Calculated properties

HSE06 on r2SCAN geometries run on amorphous oxide with a metal composition of In:Ga:Zn = 3:1:2, O atom (bonded to 2 In, 1 Ga and 1 Zn; 3.10 Å from the defect) at an O vacancy (charge +2; the missing O was bonded to 1 In, 1 Ga and 2 Zn; nearest metals Zn at 2.3 Å, In at 2.7 Å, Zn at 2.7 Å, Ga at 2.9 Å and Ga at 3.3 Å) (remark: such values missed their lab check; a learned potential made the glass) finished: quadrupole coupling C_Q of ¹⁷O = 3.70 MHz
r2SCAN-D4//ωB97X-D3(BJ) run on gas-phase dissociative ionization e⁻ + SiH2Me2 → SiHMe2 + H⁺ + 2 e⁻ (remark: not checked against measurements) finished: thermochemical threshold energy at 0 K = 17.38 eV
B3LYP-D4/C-PCM run on cleavage of the Si–C bond in Si(OH)3-CH2SiH3 (model cluster for SiC or SiCO) by aqueous OH⁻, extra explicit waters: 6, etchant: 1 M, mechanism: associative (remark: this method missed its lab check; B3LYP-D4 and ωB97M-V disagree, so the saddle may be misplaced) finished: Gibbs energy rise at 25 °C (between the two points that set ωB97M-V's barrier) = 142.5 kJ/mol
DD-r2SCAN run on B4 ZnO, complex formed by aluminum replacing zinc and a zinc vacancy, charge-state-specific ground-state geometry (remark: not checked against measurements) finished: relaxation volume (charge -1, Fermi level at the valence band top) = -3.1 Å³, relaxation volume (charge -1, Fermi level at the conduction band bottom) = -5.6 Å³, slope of the formation energy with tensile biaxial strain in the (001) plane (charge -1, Fermi level at the valence band top) = 10 meV/%, slope of the formation energy with tensile strain under uniaxial stress along [100] (charge -1, Fermi level at the valence band top, minimum over orientations) = -7 meV/%, slope of the formation energy with tensile strain under uniaxial stress along [100] (charge -1, Fermi level at the valence band top, maximum over orientations) = 10 meV/%
harmonic transition-state theory on r2SCAN+rVV10//rev-vdW-DF2 run on the reaction Al(N(CH3)2)F2* → AlF2* + N(CH3)2* on Al-terminated Al3Ti(110) (remark: the same calculation in rev-vdW-DF2 missed its lab check on barriers) finished: log10 of the forward rate constant in s⁻¹ (200 °C) = 2.5, log10 of the forward rate constant in s⁻¹ (300 °C) = 4.4, log10 of the forward rate constant in s⁻¹ (400 °C) = 5.7, log10 of the backward rate constant in s⁻¹ (300 °C, per site at unit coverages) = 7.8, log10 of the reaction probability per collision from the gas (300 °C) = 0.0
rev-vdW-DF2//r2SCAN+rVV10 run on α-quartz SiO2(0001) with 9.7 geminal silanols per nm², etch step (*O)SiF3 + HCl(g) + H2O(g) → *OH + H2O(g) + SiClF3(g) (HCl breaking the last Si-O back bond, with H2O as the proton's relay; once the site has reacted with 1 HF), 1.44 nm² cell (remark: r2SCAN+rVV10 missed its lab check on barriers; a better way to the gas may need less; a proton is already shared or passed in the adsorbed state) finished: overall barrier (largest rise from any state to a later one, desorption included) = 1.55 eV
PBE0-D3(BJ) run on gaseous CH3CCN(CH3)CH3 finished: shortest C-H distance = 1.090 Å, longest C-H distance = 1.10 Å, shortest C-C distance = 1.210 Å, longest C-C distance = 1.45 Å, shortest C-N distance = 1.340 Å, longest C-N distance = 1.45 Å
HSE06 on r2SCAN geometries run on a-InGaZnO4, In atom (bonded to 5 O and 1 H; to 5 O without the defect; 2.03 Å from the defect) at an O vacancy holding one H (charge +1; as H on metal; the missing O was bonded to 3 In; nearest metals In at 2.0 Å, In at 2.1 Å, In at 2.3 Å, Zn at 3.1 Å and In at 3.1 Å) (remark: such values missed their lab check, which had only other elements; a learned potential made the glass) finished: quadrupole coupling C_Q of ¹¹⁵In = -209 MHz
transition-state theory on HSE06-D3(BJ)//r2SCAN+rVV10 with a ωB97M-V cluster correction run on β-Si3N4(0001) with surface group densities of 6.0 nm⁻² for OH and 6.0 nm⁻² for NH, etch step (*N)2(*NH)Si(OH) + H2O(g) → (*N)2Si(OH)2···*NH2 (H2O adding across the Si-N back bond (to *NH), with a neighbouring group of the surface as the proton's relay), 1.50 nm² surface cell (remark: r2SCAN+rVV10 missed its lab check on barriers; the surface is metastable, as it has a lower form) finished: log10 of the rate of crossing the barrier in s⁻¹ (from the gas at 1 Torr, per free site, 25 °C) = -22.2, log10 of the rate of crossing the barrier in s⁻¹ (from the gas at 1 Torr, per free site, 250 °C) = -12.2, log10 of the rate of crossing the barrier in s⁻¹ (from the gas at 1 Torr, per free site, 600 °C) = -6.9, log10 of the rate constant of crossing the barrier in s⁻¹ (from the adsorbed state, 25 °C) = -20.5, log10 of the rate constant of crossing the barrier in s⁻¹ (from the adsorbed state, 250 °C) = -6.9, log10 of the rate constant of crossing the barrier in s⁻¹ (from the adsorbed state, 600 °C) = 0.3
PBEsol ΔSCF on r2SCAN geometries run on 4H-SiC, interstitial copper, 4H polytype, charge +1, atom: Si with 4 C at 1.85 to 1.99 Å and 1 Cu at 2.30 Å, 2.3 Å from the defect (remark: such values missed their lab check; the frozen core may make Si's shifts 10 to 20% too large) finished: core-level Si 2p binding-energy shift (relative to the same site in the perfect crystal) = 0.67 eV, core-level Si 2p binding-energy shift (relative to the mean over Si's sites in the perfect crystal) = 0.65 eV
DD-PBE0 on r2SCAN geometries run on one additional Zn atom in an amorphous borosilicate network with four B atoms per 15 Si atoms, average of the lowest-energy sites of the cells (remark: not checked against measurements; the glass is a bond-switching model) finished: transition level above valence band (+2/+1) = 5.00 eV, transition level above valence band (+1/0) = 5.18 eV
PBE0-D3(BJ)//ωB97X-D3(BJ) run on gas-phase ion-pair formation e⁻ + MoOCl(OEt) → MoCl(OEt)⁺ + O⁻ + e⁻ (remark: not checked against measurements) finished: thermochemical threshold energy at 0 K = 12.44 eV